First-principles data

Q: What does rev-vdW-DF2 give for the reaction Al(iPr-amd)I* → AlI* + iPr-amd* on Al/Cu-terminated η2-CuAl(001) (axes b < c < a) (iPr-amd: N,N'-diisopropylacetamidinate) (remark: this method missed its lab check)?
A: The intrinsic activation energy of the surface step, from the adsorbed reactant is 1.14 eV.

Task: estimate the rev-vdW-DF2 result for the reaction Ru(Me-amd)2(CO)2* → Ru(Me-amd)2(CO)* + CO* on Al-terminated RuAl(100) precovered with 2.5 CH3 per nm² (1.61 nm² cell, Me-amd: N,N'-dimethylacetamidinate) (remark: this method missed its lab check on clean surfaces' barriers; the barrier may be far too high, as the path may not begin at the reactant's lowest pose; the saddle has no imaginary mode on a rigid slab; DFT didn't follow the whole path).
Answer: intrinsic activation energy of the surface step, from the adsorbed reactant 1.18 eV and transition-state destabilization relative to the clean surface, both energies referenced to the gas (positive = less stable) -0.33 eV